Computed values

unfunctionalized TiN(100), ordered monolayer of the thiol C12H10S (R-SH → RS* + ½ H2, R = biphenyl-4-yl), 3.74 × 10¹⁴ molecules/cm², 1 per cell by rev-vdW-DF2 -> average number of molecule–surface bonds 2 per molecule, mean bond length between adsorbate S and surface Ti 2.64 Å
trigonal Cu2Al3 (P-3m1, No. 164), exchange of a host Al atom with a neighboring Al vacancy, diffusion step of 2.8 Å between crystallographically equivalent Al sites, Wyckoff position 2d, displacement 0.33, 0.67, 0.3 in lattice coordinates by RPBE (remark: not checked against measurements) -> energy barrier Eb 0.42 eV
[Ta(C2O4)(OH)4]⁻ dissolved in water, distorted octahedral, singlet, ligand bound by 2 carboxyl O; ligand, in any protonation state: oxalate by B3LYP-D4/C-PCM with no outer waters -> largest harmonic vibrational wave number ν̃ 3832 cm-1
TiAl3-type TaPd3, single-crystalline, (001) top surface, in-plane current with I ⟂ [100], specularity parameter p = 0 at all surfaces by r²SCAN + a Boltzmann size-effect model (remark: not checked against measurements; its bulk resistivity comes from a calculation that missed its lab check) -> electrical resistivity as a 5 nm thin film at 295 K 20.2 uOhm cm, electrical resistivity as a 10 nm thin film at 295 K 15.1 uOhm cm, electrical resistivity as a 20 nm thin film at 295 K 12.1 uOhm cm